Pd₁₂V₂AlTi in I4/mmm by r²SCAN-L → net magnetic moment μ 0.1 μ_B/atom
CsOsF6 in R-3m, -0.5% uniaxial strain along [1-100] by rVV10 → net magnetic moment μ 0.4 μ_B/atom
VCa₂O₄ in I4/mmm, cell parameters taken from Sr₂VO₄ by r2SCAN → net magnetic moment μ 0.1 μ_B/atom
FeScSrBaO₆ in F4̄3m by TM → net magnetic moment μ 0.3 μ_B/atom
OsCl₂F₆ in R3̄ by OFR2 → net magnetic moment μ 0.2 μ_B/atom
Al₃Mn₂Ru in P4/mmm by LDA → net magnetic moment μ 0.7 μ_B/atom
B20 manganese monogermanide, two-up, two-down spin sequence by PBEsol+SOC → net magnetic moment μ 0.0 μ_B/atom; vs experimental value: MnGe (B20, P213): saturation moment per atom 0.95 μB (in a saturating field, 5 K, approximate; field-induced technical saturation above about 13 T, helimagnet, magnetization curves)
MnIr2Al3 in P4/mmm by optB86b-vdW → net magnetic moment μ 0.3 μ_B/atom
vanadium(III) fluoride in Pm3̄m, two-up, two-down spin sequence by LDA → net magnetic moment μ 0.0 μ_B/atom
AuNiCr₂ in P4/mmm, uniaxial ε_[110] = +2.4%, ε_⊥ = 0 by HSE06 → net magnetic moment μ 0.2 μ_B/atom
VIn₂F₆ in C2/m, ferromagnetically ordered by BEEF-vdW → net magnetic moment μ 0.1 μ_B/atom
Ga₉Mn₃Y in C2/m by r2SCAN → net magnetic moment μ 0.7 μ_B/atom